{"compound": "Pt-Ni-Cu compound PtNi2Cu4", "space_group": "R3m, no. 160", "system": "Co at the Cu position (CoCu) (next to 6 Cu, 3 Ni and 3 Pt), x_Co = 25%", "method": "DFT-PBEsol", "density of states N(E) averaged over approximately EF ± 0.4 eV [states/eV per atom]": 0.882, "max. atomic spin moment ms [μB]": 1.793}
{"compound": "GeSi8C3", "space_group": "Pmm2, no. 25", "system": "neutral Si vacancy defect (VSi) (site 2 of 5), 48-atom supercell, referenced to the pure elements", "method": "PET-OMat-S (machine-learned potential)", "formation energy [eV]": 0.73}
{"compound": "Ti3VC2Sb2(11-20) surface", "space_group": "P3m1, no. 156", "system": "thickness t = 8.0 Å", "method": "DFT-HSE06", "remark": "doubtful: it includes the strain energy of another functional's geometry", "surface energy σ [J m⁻²]": 1.77}
{"compound": "Ti2PSe2", "space_group": "R-3m", "method": "r2SCAN+D3(BJ)", "cell length a [Å]": 3.504, "c-axis lattice parameter [Å]": 26.68, "volumetric mass density [g/cm3]": 5.000, "mean nearest-neighbour distance [Å]": 2.500, "average spacing between neighboring layers [Å]": 8.893}
{"compound": "niobium cobalt phosphide (NbCoP)", "space_group": "Pnma, no. 62", "method": "MACE-MPA-0 (machine-learned potential)", "E_form [eV atom⁻¹]": -0.91}
{"compound": "BaZn2SiGeO7", "space_group": "P21/m, no. 11", "method": "DFT (LDA)", "remark": "doubtful: it includes the strain energy of another functional's geometry", "mixing energy relative to BaZn2Si2O7 and BaZn2Ge2O7 in the Cmcm structure [meV atom⁻¹]": 0.420}
{"compound": "Ca2MgSbBi", "space_group": "Cmc21, no. 36", "method": "DFT-r2SCAN", "E_form [eV atom⁻¹]": -0.99}
{"compound": "Cu-In compound CuIn5", "space_group": "I4/mcm, no. 140", "method": "PET-OMat-S (machine-learned potential)", "elastic constant C44 [GPa]": 7.38, "polycrystalline Poisson's ratio ν (Hill average)": 0.393, "polycrystalline longitudinal sound velocity [km s⁻¹]": 2.638, "transverse acoustic velocity vT in polycrystalline form [km s⁻¹]": 1.108, "ΘD (elastic) [K]": 128.3}